Compound, Space group, System, Functional, Remark, Result, lab value
HfNbN2, "P-6m2, hexagonal", -, r2SCAN, -, density of states within about 0.2 eV of the Fermi level 0.334 states/eV per atom, -
Cr3Si, Pm-3n, -, LDA, -, density of states within about 0.2 eV of the Fermi level 0.655 states/eV per atom, -
CaMn2SbBi, "P3m1, trigonal", -, RPBE, doubtful, density of states within about 0.2 eV of the Fermi level 0.325 states/eV per atom, -
PbZrNSb, "P3m1, trigonal", -, PBE, -, density of states within about 0.2 eV of the Fermi level 0.447 states/eV per atom; mean Fermi velocity 7.800 10⁵ m/s, -
PtCuAl4, "P4/mmm, tetragonal", -, PBE, -, density of states within about 0.2 eV of the Fermi level 0.359 states/eV per atom, -
NbO2, "I41/amd, tetragonal", +3% axial strain in the [001] direction, LDA, -, "density of states within about 0.2 eV of the Fermi level 0.253 states/eV per atom; energy relative to the unstrained cell 8.508 meV/atom; uniaxial stress, positive in tension 7.987 GPa", -
bcc In, -, -, PBEsol, -, density of states within about 0.2 eV of the Fermi level 0.453 states/eV per atom; mean Fermi velocity 15.36 10⁵ m/s; elastic constant C11 43.03 GPa; elastic constant C12 45.53 GPa; elastic constant C44 12.29 GPa, -
Ag, Fm-3m, -, PBEsol, -, density of states within about 0.2 eV of the Fermi level 0.263 states/eV per atom; mean Fermi velocity 14.19 10⁵ m/s; shear modulus (Hill average) 35.40 GPa; Young's modulus (Hill average) 96.59 GPa; elastic constant C11 143.9 GPa; elastic constant C12 106.2 GPa, "shear modulus 30 GPa (bulk), Young's modulus 75.8 GPa (fcc, average), C11 120 GPa (fcc, single crystal, 298 K), C12 93.4 GPa (single crystal, 293 K)"
Bi2RuAlO6, "P4/mmm, tetragonal", -, PBEsol, -, density of states within about 0.2 eV of the Fermi level 0.360 states/eV per atom, -
CuIn, R-3m, at 15 GPa, LDA, -, density of states within about 0.2 eV of the Fermi level 0.323 states/eV per atom; mean Fermi velocity 11.95 10⁵ m/s, -
MoH, P42/mmc, -, revTPSS, -, density of states within about 0.2 eV of the Fermi level 0.571 states/eV per atom; mean Fermi velocity 4.807 10⁵ m/s, -
L10 MnGa, P4/mmm, -, PBE, -, density of states within about 0.2 eV of the Fermi level 0.486 states/eV per atom; mean Fermi velocity 5.016 10⁵ m/s; spin polarisation near the Fermi level -29.57 %; largest spin moment on one atom 2.575 μB, -
HfTe2, "P-3m1, trigonal", -, LDA, -, density of states within about 0.2 eV of the Fermi level 0.305 states/eV per atom; mean Fermi velocity 5.167 10⁵ m/s, -
Ti2InN, "P63/mmc, hexagonal", -, PBE+SOC, -, density of states within about 0.2 eV of the Fermi level 0.557 states/eV per atom, -
beta-Mo2N, -, -1.2% biaxial strain parallel to (001), PBEsol, -, "density of states within about 0.2 eV of the Fermi level 0.663 states/eV per atom; energy relative to the unstrained cell 6.411 meV/atom; mean in-plane stress, positive in tension -7.387 GPa", -
Ag3Cu3Sn2, "Pmm2, orthorhombic", -1% biaxial strain parallel to (001), LDA, -, "density of states within about 0.2 eV of the Fermi level 0.276 states/eV per atom; energy relative to the unstrained cell 0.913 meV/atom; mean in-plane stress, positive in tension -0.745 GPa", -
YF, -, sheet, LDA, -, density of states within about 0.2 eV of the Fermi level 1.749 states/eV per atom, -
Hf2Au3Al3, "Amm2, orthorhombic", at the lattice parameters of Hf2Au3Ga3, LAK, -, density of states within about 0.2 eV of the Fermi level 0.413 states/eV per atom, -
VMnAg5, "Cm, monoclinic", +1.12% shear deformation between [010] and [001], PBEsol, not the ground state, density of states within about 0.2 eV of the Fermi level 0.786 states/eV per atom; spin polarisation near the Fermi level 48.61 %; largest spin moment on one atom 3.921 μB; energy relative to the unstrained cell 0.465 meV/atom; shear stress 0.829 GPa, -
CoO, P42/mmc, -, r2SCAN, -, density of states within about 0.2 eV of the Fermi level 0.949 states/eV per atom; mean Fermi velocity 1.757 10⁵ m/s; spin polarisation near the Fermi level -75.96 %; largest spin moment on one atom 0.332 μB, "CoO (rock salt, Fm-3m): ordered moment 3.7 μB (for Co)"
IrCu3N, Pm-3m, -, r2SCAN, -, density of states within about 0.2 eV of the Fermi level 0.701 states/eV per atom, -
Ge7Sn, Amm2, -, PBEsol, doubtful, density of states within about 0.2 eV of the Fermi level 0.044 states/eV per atom, -
CdGeAs4P2, "P-6m2, hexagonal", pressure: 6 GPa, PBE, -, density of states within about 0.2 eV of the Fermi level 0.325 states/eV per atom, -
Li2GeMoSe6, "R-3, rhombohedral", -, LAK, -, density of states within about 0.2 eV of the Fermi level 0.382 states/eV per atom, -